Calculated properties

| compound | method | remark | activation barrier from the separately adsorbed reactants [eV] |
|---|---|---|---|
| reaction Mo((CH3)3CN)2Cl2* + Zn(C2H5)2* → Mo((CH3)3CN)2Cl* + Zn(C2H5)2Cl* on Mo(110) | optB88-vdW//rev-vdW-DF2 | the same calculation in rev-vdW-DF2 missed its lab check; close to its periodic image, so may depend on the cell's size; the barrier may be far too high, as the path may not begin at the reactant's lowest pose; only an estimate, as no saddle converged; a reactant or product has no intact minimum | 1.24 |
| the reaction cyclo[CCHCHCHCH]* + O* → cyclo[CCCHCHCH]* + OH* on Rh(211) | r²SCAN+rVV10//rev-vdW-DF2 | the same calculation in rev-vdW-DF2 missed its lab check; the slab's lower magnetic state isn't used | 1.51 |